Calculations on In2GaB3N3P3 in #157 with DFT-PBE yield a ρ of 4.824 g/cm³, a mean NN distance of 1.815 Å, a lattice parameter a of 5.752 Å, a unit-cell edge length c of 5.607 Å and an average distance d_avg from In to the 3 nearest atoms of 2.169 Å. Calculations on the (1 1 0) surface plane of NiAl4 in #87 (slab thickness = 13.0 Å) with DFT-PBE yield an electronic density of states near the Fermi level (within about 0.2 eV) of 0.443 states/eV per atom. Calculations on Ta2W2Mo in #8 with LDA+SOC yield an electronic density of states near the Fermi level (within about 0.2 eV) of 0.506 states/eV per atom. With SevenNet-0 (machine-learned potential), we obtain for a neutral nitrogen interstitial (N_i) in Pd in #225 (relative to the pure elements, supercell of 27 atoms) an energy of formation of 1.41 eV. Calculations on the (100) surface of RbMoRuAs2 in I-4m2 (3.9 Å film) with DFT-PBE yield a mean NN distance of 2.681 Å, a separation of the film's two opposite outermost atomic planes of 3.920 Å and a minimum distance between any two atoms of 2.438 Å. With DFT-PBE, we obtain for CoNiSi4 in P4/nmm (remark: doubtful: it includes the strain energy of another functional's geometry) a heat of formation of -0.43 eV atom⁻¹. Calculations on a neutral hydrogen vacancy (VH) (site 2 of 2) in LiHS in #26 (24-atom simulation cell) with DFT (LDA) yield a total spin moment ms of the cell of 1 μB and a largest atomic spin magnetic moment of 0.319 μB. With DFT-r2SCAN, we obtain for Zn substituting for Ga in GaAlPAs in Pmm2 (1 in 8) a lattice parameter a of 3.934 Å, a lattice constant b of 3.931 Å, a unit-cell edge length c of 5.565 Å, a ⟨d⟩ from the doped site to its 4 NNs of 2.405 Å and a relative variation of the volume per atom of -0.163 %.